[r2SCAN] Sc2CuGa3 in P3m1, no. 156: mass density = 5.841 g/cm3, mean nearest-neighbour (NN) spacing = 2.597 Å, a-axis length = 4.216 Å, cell parameter along the c axis = 6.696 Å, Cu-site bond length averaged over the 10 nearest neighbours = 2.757 Å
[PBEsol] Ni3Au3Ag2 in Fmm2, no. 42: mass density = 14.04 g/cm3, mean nearest-neighbour (NN) spacing = 2.672 Å, a-axis length = 5.478 Å, b lattice parameter = 8.946 Å, cell parameter along the c axis = 9.488 Å, average distance between Au and its 12 nearest neighbours = 2.743 Å
[r2SCAN] CdHg4S3Te2 in Cm: mass density = 7.148 g/cm3, mean nearest-neighbour (NN) spacing = 2.608 Å, a-axis length = 14.53 Å, b lattice parameter = 4.392 Å, cell parameter along the c axis = 10.68 Å, cell angle beta (conventional cell) = 120.3 degrees
[PBEsol] Au6Zn2Cu in P-1, no. 2: mass density = 16.23 g/cm3, mean nearest-neighbour (NN) spacing = 2.674 Å, a-axis length = 4.049 Å, b lattice parameter = 6.055 Å, cell parameter along the c axis = 6.385 Å, average distance between Cu and its 12 nearest neighbours = 2.741 Å
[r2SCAN] Mg2Mn2S3Te in Pm, no. 6: mass density = 3.660 g/cm3, mean nearest-neighbour (NN) spacing = 2.451 Å, a-axis length = 5.276 Å, b lattice parameter = 3.968 Å, cell parameter along the c axis = 8.290 Å, cell angle beta (conventional cell) = 92.09 degrees
[HSE06] Cs2AgIrCl6 in Fm-3m: mass density = 4.728 g/cm3, mean nearest-neighbour (NN) spacing = 2.668 Å, a-axis length = 10.30 Å, Ag-site bond length averaged over the 6 nearest neighbours = 2.780 Å
[HSE06] RuSe2 in Pnnm, no. 58 (remark: doubtful: two programs disagree under PBEsol): mass density = 7.974 g/cm3 [expt.: RuSe2 (pyrite, Pa-3): density = 8.25 g/cm³]
[PBEsol] Pd3PtAu2In6 in Immm, no. 71: mass density = 12.32 g/cm3, mean nearest-neighbour (NN) spacing = 2.825 Å, a-axis length = 4.648 Å, b lattice parameter = 6.619 Å, cell parameter along the c axis = 14.00 Å, average distance between Pt and its 8 nearest neighbours = 2.811 Å